crystal & symmetry & method & remark & result & expt. \\
\hline
NiCoSe$_{2}$ & No. 164 & r²SCAN & - & site magnetic moment (max.) 2.23 Bohr magnetons; μ$_{0M}$ 0.18 T & - \\
Nd$_{5}$As$_{2}$Te & No. 140 & GGA-PBE & 4f moments left out & site magnetic moment (max.) 0.02 Bohr magnetons; μ$_{0M}$ 0.02 T; magnitude of the spin polarisation of the Fermi-level density of states 7 % & - \\
TaCo & No. 221 & r²SCAN & - & site magnetic moment (max.) 1.69 Bohr magnetons; μ$_{0M}$ 0.74 T; magnitude of the spin polarisation of the Fermi-level density of states 32 %; lowest energy among non-FM spin configurations, referenced to FM 48 meV per magnetic atom & - \\
LuCo$_{3}$Be$_{2}$ & No. 191 & GGA-PBE & - & site magnetic moment (max.) 0.86 Bohr magnetons; μ$_{0M}$ 0.36 T; magnitude of the spin polarisation of the Fermi-level density of states 69 %; lowest energy among non-FM spin configurations, referenced to FM 9 meV per magnetic atom & - \\
Ba$_{2}$FeTaO$_{6}$ (barium iron tantalate) & No. 225 & r²SCAN & - & site magnetic moment (max.) 3.96 Bohr magnetons; μ$_{0M}$ 0.00 T; lowest energy among non-FM spin configurations, referenced to FM -29 meV per magnetic atom & - \\
NaTcSi$_{2}$O$_{6}$ & No. 15 & r²SCAN & the magnetic order is undecided & site magnetic moment (max.) 1.25 Bohr magnetons; μ$_{0M}$ 0.21 T; lowest energy among non-FM spin configurations, referenced to FM 0.0 meV per magnetic atom & - \\
Li$_{5}$O$_{2}$(O$_{2}$) & No. 12 & r2SCAN+rVV10 & the magnetic order is undecided & site magnetic moment (max.) 0.45 Bohr magnetons; μ$_{0M}$ 0.15 T; lowest energy among non-FM spin configurations, referenced to FM 0.0 meV per magnetic atom & - \\
Ba$_{4}$Gd$_{4}$Th$_{12}$As$_{19}$ & No. 160 & r2SCAN+rVV10 & the magnetic order is undecided & site magnetic moment (max.) 7.06 Bohr magnetons; μ$_{0M}$ 0.15 T; magnitude of the spin polarisation of the Fermi-level density of states 0.0 %; lowest energy among non-FM spin configurations, referenced to FM -2 meV per magnetic atom & - \\
Cu$_{2}$MnFeS$_{4}$ & No. 121 & r²SCAN & - & site magnetic moment (max.) 4.02 Bohr magnetons; μ$_{0M}$ 0.08 T; magnitude of the spin polarisation of the Fermi-level density of states 38 %; lowest energy among non-FM spin configurations, referenced to FM -155.1 meV per magnetic atom & - \\
La$_{2}$MnN$_{3}$ & No. 71 & r²SCAN & - & site magnetic moment (max.) 2.93 Bohr magnetons; μ$_{0M}$ 0.00 T; lowest energy among non-FM spin configurations, referenced to FM -160 meV per magnetic atom & - \\
Sr2Fe2O5 & Ima2 & r²SCAN & - & site magnetic moment (max.) 3.76 Bohr magnetons; μ$_{0M}$ 0.00 T; lowest energy among non-FM spin configurations, referenced to FM -300 meV per magnetic atom & Sr2Fe2O5 (Pnma): ordered moment 4.5 μB (for Fe, 77 K) \\
Sr$_{2}$NiCoO$_{5}$ & No. 46 & r2SCAN+U & the magnetic order is undecided & site magnetic moment (max.) 2.77 Bohr magnetons; μ$_{0M}$ 0.10 T; magnitude of the spin polarisation of the Fermi-level density of states 100 %; lowest energy among non-FM spin configurations, referenced to FM -35 meV per magnetic atom & - \\